Calculated properties

crystal	system	functional	remark	thermodynamic threshold energy at 0 K [eV]
gas-phase dissociative ionization e⁻ + HfCp(OMe)2 → Hf(OMe)2 + Cp⁺ + 2 e⁻	-	B2GP-PLYP-D3(BJ)//ωB97X-D3(BJ)	not checked against measurements	12.41
gas-phase dissociative ionization e⁻ + SiCl3(NHtBu) → SiCl3⁺ + NHtBu + 2 e⁻	-	ωB97M-V//ωB97X-D3(BJ)	not checked against measurements	12.31
the gas-phase dissociative electron attachment e⁻ + CF3CHF → CF3⁻ + CHF	parent molecule: 1,2,2,2-tetrafluoroethyl radical	CCSD(T)//ωB97X-D3(BJ)	not checked against measurements	2.06
gas-phase dissociative ionization e⁻ + GaMe(OEt) → Ga(OEt) + CH3⁺ + 2 e⁻	-	r²SCAN-D4//ωB97X-D3(BJ)	not checked against measurements	11.06